Pd₃Ni₃Ge₂Si (space group P-62m, #189) by r2SCAN+rVV10 (remark: doubtful: it includes the strain energy of another functional's geometry) -> formation energy -0.50 eV/atom